We ran r2SCAN+rVV10 on In3Ga2P4As in Imm2 (-0.5% biaxial strain in the (001) plane) and found that its atomic volume is 23.6 Å3/atom.
When tetragonal RuCo3Al4 in P4/mmm is calculated with DFT-PBEsol, the atomic volume is 11.8 Å3/atom.
When monoclinic AlGa3P2Sb2 in C2 is calculated with PET-OMAD-S+D3(BJ) (machine-learned potential), the atomic volume is 23.2 Å3/atom.
We ran MS2 on Pd2AgZn in Fm-3m (at 4 GPa) and found that its atomic volume is 14.4 Å3/atom.
We ran DFT (LDA) on trigonal Hf3SSe5 in P3m1 and found that its electron effective mass m* is 0.45 m_e.
When tetragonal Rb2MnGeS4 in I-42m is calculated with DFT-PBEsol (remark: doubtful), the harmonic average of the effective mass of holes over crystal directions is 1.593 m_e.
We ran hybrid DFT (HSE06) on K2NaLiTe2 in P-4m2 and found that its computed lowest direct bandgap is 3.116 eV.
We ran DFT-PBEsol on Rb2Cs2Zn4AsP3 in Cm and found that its speed of sound (longitudinal, polycrystalline) is 4.024 km s⁻¹, its S-wave velocity of the polycrystalline material is 2.406 km s⁻¹ and its Debye temperature (elastic) is 264.3 K.